{"compound": "Mn6N2NiPt", "space_group": "P4/mmm, No. 123", "method": "PBE", "formation energy [eV/atom]": -0.10}
{"compound": "CsCl-type LaHg", "space_group": "Pm-3m", "method": "PBEsol", "formation energy [eV/atom]": -0.55}
{"compound": "NbSTe2Y2", "space_group": "P-3m1, No. 164", "method": "r²SCAN", "formation energy [eV/atom]": -1.16}
{"compound": "Ge3Sn", "space_group": "P-4m2", "method": "PBE", "formation energy [eV/atom]": 0.04}